SrPt2CuAl (space group I-4m2, No. 119) by r2SCAN meta-GGA -> ρλ figure of merit along the worst transport axis 16.9 ×10⁻¹⁶ Ω m²
BaRh4Si4 (space group I4/m, No. 87) by r2SCAN meta-GGA -> ΔHf -0.86 eV per atom
NaCuMnSe2 (space group P3m1) by r2SCAN meta-GGA -> NN Mn–Se separation 2.47 angstrom, NN Cu–Se separation 2.49 angstrom, NN Na–Se separation 2.94 angstrom
Cs2UO2Se2 (space group C2/m, No. 12) by r²SCAN+rVV10 -> number of 5p electrons per cesium atom in filled states 6.0, cesium 5p band centre (filled states only, valence band top at zero) -7.44 eV, number of 6d electrons per uranium atom in filled states 2.3, uranium 6d band centre (filled states only, valence band top at zero) -3.70 eV, number of 5f electrons per uranium atom in filled states 2.7, uranium 5f band centre (filled states only, valence band top at zero) -2.22 eV
ReTc2Se4 (space group P1, No. 1) by r2SCAN meta-GGA -> atomic volume 21.2 Å^3/atom
La2Co2AlC (space group Immm) by r2SCAN meta-GGA -> absolute value of the nuclear quadrupole coupling constant of cobalt 41.4 MHz, highest-frequency Co NQR line 8.20 MHz, Vzz(Al) -4.05 ×10²¹ V/m², ηQ(Al) 0.48, absolute value of the nuclear quadrupole coupling constant of aluminum 14.3 MHz, highest-frequency Al NQR line 4.13 MHz
MgCo2(PO4)2F2 (space group P-1, No. 2) by r²SCAN+U -> log-log slope of magnetic moment versus volume 0.00, B 92.1 GPa
C5H4Cl2Cu3N3 (space group P2_1/m, No. 11) by HSE06 hybrid DFT -> theoretical VBM–CBM gap 2.12 eV